| crystal | method | zero-point shift of the gap [meV] | shift of the gap at 300 K from the static crystal's [meV] | change of the gap with temperature near 300 K [meV/K] |
|---|---|---|---|---|
| matlockite-type calcium hydride chloride | PBEsol's harmonic phonons, and in part a learned potential's expansion of a structure that it relaxed and DFT didn't | -559 | -732 | -0.921 |